Computed values

Compound  Space group  System  Theory  Remark  Result
amorphous In-Zn oxide (In:Zn = 1:1)  -  O atom (bonded to 3 In; to 3 In and 1 Zn without the defect; 2.71 Å from the defect) at interstitial H (charge +1; as a hydroxyl; nearest metals Zn at 2.5 Å, Zn at 2.5 Å, In at 2.7 Å, In at 3.0 Å and In at 3.0 Å)  r2SCAN  such values missed their lab check; a learned potential made the glass  quadrupole coupling C_Q of ¹⁷O 5.18 MHz; field-gradient asymmetry η 0.24
B in place of Ga paired with Sc in place of Ga at the 180° domain wall on (21-30) in wurtzite GaN  -  an IDB* with a kink every 2½ cells, whose step moves those kinks, charge 0, defect at (0.333, 0.667, 0) and (-0.667, -0.333, 0) of the non-polar parent's cell, one defect per 87 Å² of wall  HSE06 on r2SCAN+rVV10 geometries  not checked against measurements  highest overall climb for the wall to pass the defect (easier direction) 1.485 eV; highest overall climb for the wall to pass the defect (harder direction) 1.485 eV; barrier for the same area of wall without the defect 1.137 eV
hexagonal gallium nitride  -  S_N-Mn_Ga pair, spin magnetic moments of 4 and 5 μB in charge states +1 and 0, respectively, metastable in charge state +1  r2SCAN  this method missed its lab check  transition level above valence band (+1/0) 1.00 eV; transition level below conduction band (+1/0) 1.37 eV
bare, unpassivated (001) surface of the monoclinic polymorph of HfO2  -  C atom (in C3H10NSi; bonded to 3 H and Si; one of 3 alike) of reacted SiMe3(NHSiMe3) (split into C3H10NSi (on Hf) and C3H9Si (on O)), adsorbate coverage of 0.95 per nm²  r2SCAN ΔSCF on r2SCAN+rVV10 geometries  not checked against measurements; the surface is metastable, as it has a lower form; other products may be lower  core-level C 1s binding-energy shift (relative to C bonded to 3 H and Si in gaseous SiMe3(NHSiMe3)) -0.51 eV; initial-state part of the C 1s shift (relative to C bonded to 3 H and Si in gaseous SiMe3(NHSiMe3)) 0.62 eV; final-state (screening) part of the C 1s shift (relative to C bonded to 3 H and Si in gaseous SiMe3(NHSiMe3)) -1.13 eV
gas-phase protonolysis TS for GeCl2F2 + HF → GeClF3 + HCl  -  on the singlet potential energy surface  ωB97X-D3(BJ)  -  H-Cl distance (forming bond) 1.56 Å; H-Cl Mayer bond order (forming bond) 0.49
the reaction NH3* → NH2* + H* on Si-terminated TaSi2(10-12) precovered with 7.9 N per nm²  -  1.53 nm² cell  RPBE//rev-vdW-DF2  not checked against measurements; the surface itself rearranges; the search may have missed a lower arrangement of the layer; may include a further rebuilding of the surface  reaction energy (each species adsorbed separately) -0.83 eV
amorphous Ga2O3 (a-Ga2O3)  -  O atom (neighbours Ga at 1.80 Å (which has 4 O), Ga at 1.84 Å (4 O), Ga at 2.10 Å (5 O); 2.5 Å from the defect) at an O vacancy (charge 0; the missing O was bonded to 4 Ga; nearest metals Ga at 1.2 Å, Ga at 1.7 Å, Ga at 2.2 Å, Ga at 2.5 Å and Ga at 3.5 Å)  r2SCAN with half a core hole  such values missed their lab check; a learned potential made the glass  shift of the onset of the O K-edge absorption (relative to the same atom without the defect) 0.03 eV; shift of the centroid of the O K-edge absorption (relative to the same atom without the defect) -0.30 eV
a free-standing (-111) film of 6 cation layers cut from monoclinic (P21/c) ZrO2  -  bare, doped with 1 La for Zr and 1 F for O per 44 Å² cell, dopants in the middle layers  r2SCAN+rVV10  not checked against measurements  solution energy (taking up hexagonal La2O3 and HF and giving off monoclinic ZrO2 and H2O) 0.004 eV per La; magnitude of the change on doping in the vacuum-level step 0.38 eV
aqueous cleavage of the Si-O bond of Si(OH)3-OPO(OH)2 (a cluster model of phosphosilicate glass) by F⁻ with NH4⁺  -  3 extra explicit H2O, [preassociated etchant] = 1 M, associative mechanism  LC-ωPBE-D3(BJ)/SMD//B3LYP-D4  this method missed its lab check; the change with temperature is unreliable  log10 of the Eyring rate per bond in s⁻¹ (80 °C, 1 mol/L of preassociated etchant) 7.4
α-Al2O3  R-3c  C on Al's site next to La on Al's site, charge 0, spin 1/2, about C1 symmetry, nucleus: O with 3 Al at 1.79 to 1.84 Å, 2.45 Å from the atom with the most spin  DD-PBE0 on HSE06 geometries  -  isotropic ¹⁷O hyperfine coupling a -19.5 MHz; axial ¹⁷O hyperfine coupling b (A∥ = a + 2b) -5.34 MHz; quadrupole coupling eQVzz/h of ¹⁷O 3.79 MHz; net spin on the atom (in its Voronoi cell) 0.032 electrons
F on O's site in amorphous In-Ga-Zn oxide (In:Ga:Zn = 1:1:2)  -  mean over sites  HSE06 (relaxed in HSE06)  a learned potential made the glass; not checked against measurements  Fermi level, counted upwards from the conduction band minimum, at which the ion takes two electrons and parts into a neutral O vacancy and a distant ion (charge +1) 0.27 eV
the reaction Co(iPr-amd)2* → Co(CH3CH(CH3)NC(CH2)NCH(CH3)CH3)(iPr-amd)* + H* on Si-terminated CoSi2(111) precovered with 6.1 Co per nm²  -  1.49 nm² cell, iPr-amd: N,N'-diisopropylacetamidinate  harmonic transition-state theory on r2SCAN+rVV10//rev-vdW-DF2  the same calculation in rev-vdW-DF2 missed its lab check on clean surfaces' barriers; the program warned about an electronic state; may include the slab's own magnetism; may be too fast, as any rise to the separated fragments isn't counted; may be bound too weakly, as this method favours another spin  log10 of the forward rate constant in s⁻¹ (200 °C) 4.0; log10 of the forward rate constant in s⁻¹ (300 °C) 5.3; log10 of the forward rate constant in s⁻¹ (400 °C) 6.2
clean Mo(110) surface  -  C atom (in C6H18HfN3; bonded to 3 H and N; C-N 1.47 Å; one of 5 alike) of the adsorbed product of the step Hf(NMe2)4 → Hf(NMe2)3* + NMe2*, adsorbate coverage of 0.89 per nm²  PBEsol ΔSCF on r2SCAN+rVV10 geometries  not checked against measurements; the product may have lower forms  core-level C 1s binding-energy shift (relative to C bonded to 3 H and N in gaseous Hf(NMe2)4, a mean over 8 such atoms, after adding the adsorbate-free surface's work function) -0.63 eV
Ir(111), with a quarter layer of O in fcc hollows (2×2)  -  band of the bend of OH bonded to two Ir (the higher in wavenumber of 2 such; one mode per cell) at the reacting site after the step Ru(EtCp)2 → C14H17Ru* + H* (Ru(EtCp)2 dissociates at a C-H bond of an ethyl's CH3), lateral cell size 1.0 nm²  rev-vdW-DF2  not checked against measurements; the product may have lower forms  infrared intensity (per cell, field normal to the surface) 0.9 km/mol
reaction Rh(acac)(cod)* → Rh(cyclo[CH2CH2CHCHCH2CHCHCH])(acac)* + H* on Rh(100)  -  acac: acetylacetonate, cod: 1,5-cyclooctadiene  rev-vdW-DF2  this method puts whole depositions too far uphill  reaction energy (each species adsorbed separately) -0.25 eV
aqueous cleavage of the Si-O bond of Si(OH)-O at a bridgehead of the cage Si(OSiH2O)3SiH (a cluster model of SiO2) by water (helped by H3PO4)  -  associative alternative to the lowest reaction path identified, at 1 M etchant with 3 more explicit waters  PBE0-D3(BJ)/SMD//B3LYP-D4  this method missed its lab check  Gibbs energy barrier at 25 °C (largest rise from the reactants or any minimum reached first) 86.0 kJ/mol
polar o-HfO2 co-doped on the cation sublattice with Ca (6.25%) and Ta (12.5%)  -  relaxed lattice parameters and positions (zero stress), one Hf26Ta4Ca2O64 SQS, no configurational averaging  r2SCAN  the atoms moved further after the cell was relaxed, which leaves some stress  mean static permittivity (at fixed strain) 23.8; static permittivity along the long axis a (at fixed strain) 20.5; static permittivity along b (at fixed strain) 26.5; static permittivity along the polar axis c (at fixed strain) 24.4
the intermediate in the aqueous oxidation of the Si-H bond of Si(OH)3-H by H2O2 with NH3  -  3 further explicit waters, etchant at 1 mol/L, its parts already together, multistep oxidation; at this point: adduct  B3LYP-D4/C-PCM  -  Si-H distance (bond to the leaving group) 1.490 Å
near-interface Ti_Si centre in HfO2/SiO2/Si0.75Ge0.25(001) with Si0.75Ge0.25 strained to Si  -  d = 3.2 Å into Si0.75Ge0.25, measured from interface 1 (SiO2 on the upper (001) face of Si0.75Ge0.25)  HISS  one site in one model; shallow levels aren't counted  stable charge with the Fermi level at the VBM of Si0.75Ge0.25 0.00 e; stable charge with the Fermi level at the CBM of Si0.75Ge0.25 -1 e
Si–N bond-breaking reaction between OH⁻ and a cluster mimicking silicon nitride (Si(NH2)3-NH2) under aqueous conditions  -  6 added explicit waters, c(etchant) = 1 mol/L, along the associative path  ωB97M-V/SMD//B3LYP-D4  this method missed its lab check; in ωB97M-V/SMD it lies below a neighboring minimum, so is no barrier from that side  Gibbs energy of the second transition state relative to the separated reactants (H transfer, 25 °C) 26.4 kJ/mol; Gibbs energy of the third transition state relative to the separated reactants (Si-N breaks and H transfer, 25 °C) 9.0 kJ/mol
gaseous NbCl5(PMe3)  -  name: pentachloro(trimethylphosphine)niobium  ωB97X-D3(BJ)  -  zero-point energy 3.351 eV
MoF6* → MoF5* + F* step on Si-terminated t-MoSi2(112) at a CH3 precoverage of 6.5 nm⁻²  -  simulation cell of 1.24 nm² in the surface plane  harmonic transition-state theory on r2SCAN+rVV10//rev-vdW-DF2  the same calculation in rev-vdW-DF2 missed its lab check on clean surfaces' barriers; the surface itself rearranges; the layer rearranges into a higher form than its reference, and a lower one may exist; the layer has a lower arrangement that the search missed; the saddle has no imaginary mode on a rigid slab; may include a further rebuilding of the surface; the saddle is mainly another motion than the bond's breaking; may be too fast, as any rise to the separated fragments isn't counted  log10 of the forward rate constant in s⁻¹ (200 °C) 6.6; log10 of the forward rate constant in s⁻¹ (300 °C) 7.6; log10 of the forward rate constant in s⁻¹ (400 °C) 8.3
aqueous ligand substitution [TaO(OH)3(H2O)2] + C5H9NO2 → [Ta(C5H9NO2)(OH)5] + H2O  -  ligand, in any protonation state: L-prolinate  PBE0-D3(BJ)/SMD//B3LYP-D4 with no outer waters  not checked against measurements, and ωB97M-V/SMD's mean absolute error on binding constants is 9.3 log units  log10 of the equilibrium constant at 25 °C 3.1
TaC(001)/monoclinic HfO2(001)/TaC(001)  -  O atom (bonded to 2 Hf at 1.96 to 1.98 Å with an angle of 107°; 2.3 Å from the defect's centre; 3.4 Å into the monoclinic HfO2(001) from the electrode's outer plane) at an O vacancy (2.1 Å into the monoclinic HfO2(001) from the electrode's outer plane) in a stack  LAK ΔSCF on r2SCAN geometries  atoms' shifts narrowly missed their lab check; one small model of the interface; the stack has a lower, rebuilt form; atoms move off their sites; the oxide's binding energies are probably too high  core-level O 1s binding energy (from the Fermi level, calibrated to one measured line) 530.80 eV
regular Si-O bond near the Si4O5N2/Si(001) interface  -  1.3 Å into the Si from interface 2, total charge 0, reaction: Si-O + H2 → Si-H + H-O  HSE06 + transition-state theory with a kT/h prefactor  one path at one site in one model; not checked against measurements  log10 of the zero-point-corrected forward rate per second (at 125 °C) -1.6; log10 of the zero-point-corrected forward rate per second (at 400 °C) 4.6; log10 of the zero-point-corrected reverse rate per second (at 125 °C) 0.4; log10 of the zero-point-corrected reverse rate per second (at 400 °C) 5.7
the aqueous oxidation of the Si-Si bond of SiH(OSiH3)2-SiH3 (a cluster model of silicon's native oxide) by H2O2 with NH3  -  3 further explicit waters, etchant at 1 mol/L, its parts already together, multistep oxidation  ωB97M-V/SMD//B3LYP-D4  this method missed its lab check; no saddle was found, so a constrained structure stands in for it  electronic energy of the first transition state relative to the separated reactants (Si-O forms) -7.7 kJ/mol
an In dangling bond (backed by two As and one O) near the interface of HfO2 on In-terminated InAs(001)  -  0.3 Å into the InAs from interface 1, the upper cation-terminated (001) face of InAs against HfO2, total charge 0, reaction: In• + HCl → In-Cl + H  RPBE  one path at one site in one model; the released atom ends up bonded, not free; the start is hardly a minimum; not checked against measurements  forward barrier 0.04 eV
wurtzite ZnS with Ca on 4.17% of the cation sites  -  stress-free, one quasi-random Zn46Ca2S48 cell, lowest unconstrained path found for polarization reversal in 48 formula units  HSE06 on r2SCAN+rVV10 geometries  not checked against measurements  switching barrier 68.4 meV per formula unit
Si–N bond-breaking reaction between OH⁻ and a cluster mimicking silicon nitride (SiF3-N(SiH3)2) under aqueous conditions  -  associative alternative to the lowest reaction path identified, at 1 M etchant with 4 more explicit waters  ωB97M-V/SMD//B3LYP-D4  this method missed its lab check; rough, as a constrained structure stands in for a saddle; ωB97M-V's Si-N barriers are far below those from measured etch rates  Gibbs energy barrier at 25 °C (largest rise from the reactants or any minimum reached first) 81.9 kJ/mol
zirconium carbide  Fm-3m  Au_Zr center  r2SCAN  -  Bader charge of Au 0.29 e; magnetic moment of Au 0 μB; relaxation volume -1.9 Å³; shortest Au-C distance 2.38 Å
amorphous In-Ga-Zn oxide (In:Ga:Zn = 2:1:3)  -  O atom (neighbours In at 2.03 Å (which has 6 O), In at 2.08 Å (5 O), In at 2.08 Å (6 O)), defect-free, quenched sample 4, 1 eV broadening, energy scale calibrated to ZnO's measured peak  LAK with a full core hole on r2SCAN geometries  such values missed their lab check; a learned potential made the glass  onset of the O K-edge absorption (where the cross-section reaches 0.25 Mb) 531.53 eV; centroid of the O K-edge absorption (over 528 to 548 eV) 538.44 eV; peak energy of the O K-edge absorption (1st of 2 peaks) 533.1 eV; peak energy of the O K-edge absorption (2nd of 2 peaks) 539.1 eV
non-crystalline ZrSiO4  -  one N2 molecule, single-cell bottleneck, center-to-nearest-atom distance 1.91 Å in the pristine glass, closest approach 2.21 Å between N and O, evaluated at the transition state  r2SCAN+rVV10  a learned potential made the glass; bonds of the glass change; what the saddle joins is unconfirmed; the barrier is only a lower bound for its path  harmonic wavenumber of the guest with the glass held still (highest mode) 2390 cm-1; harmonic wavenumber of the guest with the glass held still (2nd highest mode) 440 cm-1; harmonic wavenumber of the guest with the glass held still (3rd highest mode) 340 cm-1; harmonic wavenumber of the guest with the glass held still (4th highest mode) 320 cm-1; harmonic wavenumber of the guest with the glass held still (5th highest mode) 240 cm-1